Calculated properties

compound	system	method	remark	binding energy (positive if bound) relative to interstitial F 5.8 Å into the amorphous HfO2 (Fermi level at the CBM of amorphous La2O3) [eV]
oxygen vacancy with incorporated fluorine near the interface between amorphous La₂O₃ and the amorphous HfO₂ beneath it	within non-crystalline HfO₂, 0.5 Å from interface no. 1	HSE06	one site in one model; not checked against measurements	-0.93